{"compound": "CuGaS2", "space_group": "#33", "system": "(110) slab", "method": "DFT (r2SCAN)", "remark": "may be polar", "E_surf [J m⁻²]": 0.61}
{"compound": "LaRu3C", "space_group": "Pm-3m", "system": "(110) surface", "method": "r2SCAN+rVV10", "E_surf [J m⁻²]": 2.21}
{"compound": "K4Tl4Al6Si6O24ClF", "space_group": "#195", "system": "(210) slab", "method": "DFT (r2SCAN)", "remark": "perhaps lowered by a distortion", "E_surf [J m⁻²]": 1.16}
{"compound": "Be3H2F4", "space_group": "C2", "system": "(001) surface", "method": "r2SCAN+rVV10", "E_surf [J m⁻²]": 0.85}
{"compound": "Tc3GaAl2Si3", "space_group": "#59", "system": "(130) slab", "method": "DFT (r2SCAN)", "E_surf [J m⁻²]": 2.12}
{"compound": "BiMgSe2", "space_group": "#166", "system": "(01-18) slab", "method": "r2SCAN+rVV10", "remark": "perhaps lowered by a distortion", "E_surf [J m⁻²]": 0.19}
{"compound": "BiIn4Te3", "space_group": "#221", "system": "(110) slab", "method": "r2SCAN+rVV10", "E_surf [J m⁻²]": 0.52}
{"compound": "CsRbCd2Br6", "space_group": "#155", "system": "(10-17) slab", "method": "r2SCAN+rVV10", "remark": "perhaps lowered by a distortion", "E_surf [J m⁻²]": 0.33}
{"compound": "Lu3BiMo2O12", "space_group": "#13", "system": "(21-1) slab", "method": "r2SCAN+U", "E_surf [J m⁻²]": 0.84}
{"compound": "Cs3VO4", "space_group": "#59", "system": "(001) slab", "method": "DFT (r2SCAN)", "E_surf [J m⁻²]": 0.20}
{"compound": "NdYIn2O6", "space_group": "#157", "system": "(11-20) slab", "method": "r2SCAN+rVV10", "E_surf [J m⁻²]": 1.16}
{"compound": "SrNi2Ge", "space_group": "#166", "system": "(10-14) slab, spin-paired calculation", "method": "DFT (r2SCAN)", "E_surf [J m⁻²]": 1.11}